Simulation summary

With r2SCAN+rVV10, we obtain for a slab model of the tetragonal ZrO2 (001) surface (P42/nmc, free-standing, 8 cation layers) (indexing cell: 3.6 × 3.6 × 5.2 Å, surface substitution: O → 2 F, count on each face: 2 per 26 Å² cell) (remark: not checked against measurements; the film left that phase as it relaxed, and what it became depends on the search) an excess normal force per unit width per face along the 5.08 Å cell edge (positive in tension) of -5.81 N/m, a half the slab's total excess 2D stress perpendicular to the 5.08 Å lattice vector (tensile positive) of 0.94 N/m and an absolute excess shear stress per surface along the 5.08 Å lattice vector of 0.03 N/m.